DFT results

Formula & Space group & System & Theory & Theoretical band gap [eV] & measured \\
\hline
SnHfO3 & - & sheet & optB88-vdW & 3.70 & - \\
Sb$_{2}$GaP$_{2}$As & No. 8 & atomically thin sheet, 1-layer slab & PBEsol+D3(BJ) & 0.49 & - \\
In2GaAsSb2 & Imm2 & (010) surface, 13.5 Å film & GGA-PBE & 0.00 & - \\
(010)-oriented In$_{2}$Al$_{2}$BAs$_{5}$ surface & No. 8 & slab thickness = 7.9 Å & HSE06@PBE & 1.47 & - \\
(010)-oriented ordered W$_{0.5}$Mo$_{0.5}$ surface & No. 67 & slab thickness = 8.9 Å & LDA & 0.00 & - \\
Si$_{2}$GeO$_{6}$ & No. 5 & - & LDA & 4.70 & - \\
In2Al2P3Sb & Amm2 & - & PBEsol+D3(BJ) & 0.65 & - \\
ordered Hf$_{0.5}$Ti$_{0.5}$O$_{2}$ & No. 51 & - & WC & 1.95 & Hf0.5Ti0.5O2 (orthorhombic, Pbcn): optical gap = 3.42 eV (film, annealed, indirect allowed transition, XPS Hf:Ti 0.38:0.62, optical absorption) \\